DFT results

## CaZrZnGa (F4̄3m)
SCAN+rVV10 results
V/N: 20.4 Å³/atom

## ordered Cd₀.₂₅Zn₀.₇₅S (Amm2), under biaxial strain of -0.8% in the (001) plane
PBEsol results
static dielectric constant κ: 9.3

## Ti₄LiCu (Cmmm)
SCAN+rVV10 results
remark: doubtful: it includes the strain energy of another functional's geometry
enthalpy of formation: 0.01 eV per atom

## ordered VW₀.₅Mo₀.₅ (Fm3̄m), P = 3 GPa
PBEsol results
density of states within about 0.2 eV of the Fermi energy: 0.695 states/eV per atom
Fermi-surface average of vF: 6.435 10⁵ m/s

## AuAlSe₂ (R3̄m), keeping the AuAlS₂ lattice
PBEsol results
min. optical phonon freq. at Γ (imag. as negative): 29.36 cm⁻¹
relative permittivity εr (electronic contribution, averaged over directions): 9.426
directionally averaged long-wavelength refractive index: 3.070
linear birefringence (e-ray index minus o-ray index): 0.368

## Cs2KMoBrF5 (I4mm), +1.5% biaxial strain in the (001) plane
GAM results
theoretical energy gap: 1.95 eV

## ScPt₂Zn₃ (P6/mmm), under biaxial strain of +0.5% in the (0001) plane
N12 results
V/N: 16.1 Å³/atom

## AlSnO₃ (P3̄1m)
PBEsol results
min. optical phonon freq. at Γ (imag. as negative): 135.6 cm⁻¹
relative permittivity εr (electronic contribution, averaged over directions): 4.127
lattice thermal conductivity at 300 K, averaged over x, y and z: 19.51 W m-1 K-1
phonon thermal conductivity κph in the plane normal to c at 300 K: 22.44 W m-1 K-1
κL along the c axis at 300 K: 13.64 W m-1 K-1
isotropic average of the lattice thermal conductivity tensor at 300 K in the absence of isotopic disorder: 19.88 W m-1 K-1